Simulation summary

HSE06 on r2SCAN+rVV10 geometries predicts that a bilayer of GaSe-type Ga2SSe (S-Ga-Ga-Se from the bottom) on ZrS2 in AbC BaaB stacking (sites lettered from the bottom, anions in capitals, strained to a common lattice) (remark: not checked against measurements) has a calculated bandgap energy of 1.4 eV.
LDA gives the tetragonal polymorph of Hf0.5Zr0.5O2 (P42/nmc) with titanium replacing 12.5% of the host cations (clamped to the polar phase's (001) plane at -2% biaxial strain, in its own lowest orientation, one quasi-random Hf14Zr14Ti4O64 cell) (remark: not checked against measurements; the tetragonal cell is distorted, and is tetragonal only on average) a calculated bandgap energy (counting any defect levels) of 3.2 eV.
HSE06 on r2SCAN+rVV10 geometries predicts that (Be, Ge)-codoped w-GaN with Be on 8.33% and Ge on 8.33% of cation sites (stress-free, one quasi-random Ga40Be4Ge4N48 cell) (remark: this method missed its lab check) has a calculated bandgap energy (counting any defect levels) of 3.0 eV.
DD-PBE0 on r2SCAN+rVV10 geometries predicts that perovskite-phase SrTiO3 with Ba occupying 1 of the Sr sites and Hf occupying 1 of the Ti sites in 8 formula units (one quasi-random cell, stress-free, space group R3) (remark: not checked against measurements) has a calculated bandgap energy of 3.8 eV.
HSE06 predicts that wurtzite AlN co-doped with 25% Mg and 25% Zr on the cation sublattice, with the dopants restricted to every other basal plane (stress-free, Al24Mg12Zr12N48 cell) (remark: this method missed its lab check) has a calculated bandgap energy (counting any defect levels) of 2.3 eV.
HSE06 on r2SCAN+rVV10 geometries gives O-deficient, Tm-doped monoclinic Hf0.5Zr0.5O2 (P21/c), 6.25% of cation sites holding Tm and 1.56% of O sites empty for charge neutrality (stress-free, one quasi-random Hf15Zr15Tm2O63 cell) (remark: not checked against measurements; 4f levels left out) a calculated bandgap energy (counting any defect levels) of 5.2 eV.
r2SCAN+rVV10 predicts that a bilayer of α-In2Se3-type Ga2Te3 (fourfold side down) in AbBcA CbBaC stacking (sites lettered from the bottom, anions in capitals) (remark: not checked against measurements; rough, as the gap is nearly or fully closed; a layer's own planes slip at some shifts, so it may keep its form only by symmetry; a negative gap means that bands overlap) has a calculated bandgap energy of 0.0 eV.
HSE06 predicts that w-ZnS:Cd with Cd at 50% of cation sites (stress-free, one quasi-random Zn24Cd24S48 cell) (remark: this method missed its lab check) has a calculated bandgap energy (counting any defect levels) of 2.6 eV.
HSE06 on r2SCAN+rVV10 geometries predicts that polar orthorhombic (Pca21) ZrO2 with Ca on 3.12% of the cation sites and W on 3.12% of the cation sites (stress-free, one quasi-random Zr30CaWO64 cell, uniform polarization reversal with the polar and spacer layers swapping roles) has a calculated bandgap energy (at the transition state) of 4.2 eV.
LDA predicts that a bilayer of MoSiGeN4 (N-Si-N-Mo-N-Ge-N from the bottom) on WSi2N4 in AbBcBbA BcCaCcB stacking (sites lettered from the bottom, anions in capitals, strained to a common lattice) (remark: not checked against measurements) has a calculated bandgap energy of 1.2 eV.
HSE06 on r2SCAN+rVV10 geometries predicts that polar orthorhombic (Pca21) HfO2 with La on 6.25% of the cation sites and Nb on 6.25% of the cation sites (clamped to the polar phase's (001) plane at 0% biaxial strain, in its own lowest orientation, one quasi-random Hf28La2Nb2O64 cell) (remark: not checked against measurements) has a calculated bandgap energy (counting any defect levels) of 4.6 eV.
r²SCAN predicts that ZB AlN containing 12.5% gallium and 12.5% lanthanum (cation basis) (stress-free, one quasi-random Al36Ga6La6N48 cell) (remark: the same calculation in HSE06 missed its lab check) has a calculated bandgap energy (counting any defect levels) of 2.8 eV.